{"compound": "RbSO2H", "space_group": "C2/m, no. 12", "system": "F substitutional on O (F_O) (site 2 of 3), site fraction 1/16", "method": "r²SCAN", "substitution energy [eV]": 0.70}
{"compound": "Al2Ga5As7", "space_group": "Imm2, no. 44", "system": "neutral missing Al atom (v_Al), periodic cell with 28 atoms", "method": "HSE", "calculated gap between filled and empty levels [eV]": 0.000}
{"compound": "La2Zn4GaAl3", "space_group": "P-4m2", "system": "neutral La vacancy, 30-atom cell", "method": "r²SCAN", "mean outward shift of the defect site's first shell of neighbours [Å]": -0.005, "largest shift of a host atom [Å]": 0.107}
{"compound": "ordered Mg0.2Cd0.4Hg0.4S", "space_group": "I-4m2, no. 119", "method": "HISS+SOC", "calculated smallest direct gap [eV]": 2.115}